First-principles data

formula; case; theory; remark; highest filled level relative to the polar Pca21 film's (aligned at the anions) [eV]; lowest empty level relative to the polar Pca21 film's (aligned at the anions) [eV]
cerium-doped tetragonal-phase ZrO2 (P42/nmc), doping level 6.25% of cation sites; εxx = εyy = -3% referred to the polar phase's (111) plane, this phase's own lowest-energy orientation, one SQS realization, Zr30Ce2O64; HSE06 on r²SCAN+rVV10 geometries; "not checked against measurements; the tetragonal cell is distorted, and is tetragonal only on average"; -0.23; -0.18
P21/c monoclinic phase of HfO2 with Al dopants at 6.25% of cation sites and charge-neutralizing O vacancies at 1.56% of sites; εxx = εyy = +1% referred to the polar phase's (001) plane, this phase's own lowest-energy orientation, one SQS realization, Hf30Al2O63; HSE06 on r²SCAN+rVV10 geometries; not checked against measurements; 0.15; 0.47
barium-doped ZrO2 in the polar Pca2_1 phase, Ba on 3.12% of cation sites with compensating V_O on 1.56% of O sites; εxx = εyy = 0% referred to the polar phase's (001) plane, this phase's own lowest-energy orientation, one SQS realization, Zr31BaO63; HSE06 on r²SCAN+rVV10 geometries; not checked against measurements; 0.00; 0.00
Si-substituted Hf0.5Zr0.5O2 (monoclinic, P21/c) with a Si cation fraction of 6.25%; εxx = εyy = -2% referred to the polar phase's (001) plane, this phase's own lowest-energy orientation, one SQS realization, Hf15Zr15Si2O64; HSE06 on r²SCAN+rVV10 geometries; "not checked against measurements; the monoclinic phase is strongly distorted"; -0.15; 0.03
P21/c monoclinic phase of Hf0.5Zr0.5O2 with Ca dopants at 3.12% of cation sites and charge-neutralizing O vacancies at 1.56% of sites; εxx = εyy = 0% referred to the polar phase's (001) plane, this phase's own lowest-energy orientation, one SQS realization, Zr16Hf15CaO63; HSE06 on r²SCAN+rVV10 geometries; not checked against measurements; -0.06; 0.18
Ge-substituted ZrO2 (monoclinic, P21/c) with a Ge cation fraction of 6.25%; εxx = εyy = -3% referred to the polar phase's (001) plane, this phase's own lowest-energy orientation, one SQS realization, Zr30Ge2O64; HSE06 on r²SCAN+rVV10 geometries; not checked against measurements; 0.04; -0.30
calcium-doped ZrO2 in the polar Pca2_1 phase, Ca on 3.12% of cation sites with compensating V_O on 1.56% of O sites; εxx = εyy = +2% referred to the polar phase's (001) plane, this phase's own lowest-energy orientation, one SQS realization, Zr31CaO63; HSE06 on r²SCAN+rVV10 geometries; not checked against measurements; -0.02; 0.05
Al-doped antipolar orthorhombic Pbca Hf0.5Zr0.5O2 with 6.25% Al on the cation sites and 1.56% charge-compensating O vacancies on the O sites; εxx = εyy = +1% referred to the polar phase's (111) plane, this phase's own lowest-energy orientation, one SQS realization, Hf15Zr15Al2O63; HSE06 on r²SCAN+rVV10 geometries; not checked against measurements; -0.01; 0.27
barium-doped HfO2 in the polar Pca2_1 phase, Ba on 3.12% of cation sites with compensating V_O on 1.56% of O sites; εxx = εyy = +1% referred to the polar phase's (111) plane, this phase's own lowest-energy orientation, one SQS realization, Hf31BaO63; HSE06 on r²SCAN+rVV10 geometries; not checked against measurements; 0.00; 0.00
non-polar orthorhombic (Pbcn) HfO2 with Ti on 6.25% of the cation sites; clamped to the polar phase's (001) plane at -2% biaxial strain, in its own lowest orientation, one quasi-random Hf30Ti2O64 cell; HSE06 on r²SCAN+rVV10 geometries; not checked against measurements; -0.45; 0.17
baddeleyite-type (P21/c) Hf0.5Zr0.5O2 with 1.56% of O sites left empty and no charge compensation of the vacancies; εxx = εyy = -2% referred to the polar phase's (001) plane, this phase's own lowest-energy orientation, one SQS realization, Hf16Zr16O63; HSE06 on r²SCAN+rVV10 geometries; not checked against measurements; -0.01; -0.10
Ca-doped tetragonal (P42/nmc) HfO2 with Ca on 3.12% of cation sites and compensating vacancies on 1.56% of O sites; εxx = εyy = -2% referred to the polar phase's (001) plane, this phase's own lowest-energy orientation, one SQS realization, Hf31CaO63; HSE06 on r²SCAN+rVV10 geometries; not checked against measurements; 0.02; 0.58
Mg-doped tetragonal (P42/nmc) Hf0.5Zr0.5O2 with Mg on 3.12% of cation sites and compensating vacancies on 1.56% of O sites; εxx = εyy = +1% referred to the polar phase's (111) plane, this phase's own lowest-energy orientation, one SQS realization, Zr16Hf15MgO63; HSE06 on r²SCAN+rVV10 geometries; "not checked against measurements; the tetragonal cell is distorted, and is tetragonal only on average"; -0.11; 0.41
P21/c monoclinic phase of ZrO2 with Gd dopants at 6.25% of cation sites and charge-neutralizing O vacancies at 1.56% of sites; εxx = εyy = -3% referred to the polar phase's (001) plane, this phase's own lowest-energy orientation, one SQS realization, Zr30Gd2O63; HSE06 on r²SCAN+rVV10 geometries; "not checked against measurements; the monoclinic phase is strongly distorted; 4f levels left out"; -0.14; -0.09
m-HfO2 (P21/c); coherent with the (101) plane of the polar phase at +1% biaxial strain, in its own most stable orientation; HSE06 on r²SCAN+rVV10 geometries; "not checked against measurements; the monoclinic phase is strongly distorted"; -0.24; 0.07
Y-doped tetragonal (P42/nmc) Hf0.5Zr0.5O2 with Y on 6.25% of cation sites and compensating vacancies on 1.56% of O sites; εxx = εyy = -1% referred to the polar phase's (111) plane, this phase's own lowest-energy orientation, one SQS realization, Hf15Zr15Y2O63; HSE06 on r²SCAN+rVV10 geometries; not checked against measurements; -0.12; 0.82
Sr-doped tetragonal (P42/nmc) HfO2 with Sr on 3.12% of cation sites and compensating vacancies on 1.56% of O sites; εxx = εyy = +3% referred to the polar phase's (111) plane, this phase's own lowest-energy orientation, one SQS realization, Hf31SrO63; HSE06 on r²SCAN+rVV10 geometries; "not checked against measurements; the tetragonal cell is distorted, and is tetragonal only on average"; 0.03; 0.49
aluminum-doped ZrO2 in the polar Pca2_1 phase, Al on 6.25% of cation sites with compensating V_O on 1.56% of O sites; εxx = εyy = -3% referred to the polar phase's (001) plane, this phase's own lowest-energy orientation, one SQS realization, Zr30Al2O63; HSE06 on r²SCAN+rVV10 geometries; not checked against measurements; -0.18; -0.24
gadolinium-doped Hf0.5Zr0.5O2 in the polar Pca2_1 phase, Gd on 6.25% of cation sites with compensating V_O on 1.56% of O sites; εxx = εyy = +3% referred to the polar phase's (111) plane, this phase's own lowest-energy orientation, one SQS realization, Hf15Zr15Gd2O63; HSE06 on r²SCAN+rVV10 geometries; "not checked against measurements; 4f levels left out"; 0.00; 0.00
yttrium-doped ZrO2 in the polar Pca2_1 phase, Y on 6.25% of cation sites with compensating V_O on 1.56% of O sites; εxx = εyy = +2% referred to the polar phase's (111) plane, this phase's own lowest-energy orientation, one SQS realization, Zr30Y2O63; HSE06 on r²SCAN+rVV10 geometries; not checked against measurements; 0.00; 0.00
antipolar orthorhombic (Pbca) Hf0.5Zr0.5O2 doped with 6.25 cat.% Ge; εxx = εyy = 0% referred to the polar phase's (111) plane, this phase's own lowest-energy orientation, one SQS realization, Hf15Zr15Ge2O64; HSE06 on r²SCAN+rVV10 geometries; not checked against measurements; 0.13; -0.37
scandium-doped ZrO2 in the polar Pca2_1 phase, Sc on 6.25% of cation sites with compensating V_O on 1.56% of O sites; εxx = εyy = +3% referred to the polar phase's (001) plane, this phase's own lowest-energy orientation, one SQS realization, Zr30Sc2O63; HSE06 on r²SCAN+rVV10 geometries; not checked against measurements; -0.01; 0.04
P42/nmc HfO2 containing 1.56% uncompensated V_O per O site; lattice-matched to the (111) plane of the polar phase at 0% biaxial strain, in its own lowest-energy orientation, Hf32O63 supercell; HSE06 on r²SCAN+rVV10 geometries; not checked against measurements; 0.17; 0.04
La-doped tetragonal (P42/nmc) Hf0.5Zr0.5O2 with La on 6.25% of cation sites and compensating vacancies on 1.56% of O sites; εxx = εyy = -3% referred to the polar phase's (111) plane, this phase's own lowest-energy orientation, one SQS realization, Hf15Zr15La2O63; HSE06 on r²SCAN+rVV10 geometries; "not checked against measurements; the tetragonal cell is distorted, and is tetragonal only on average"; -0.11; 0.15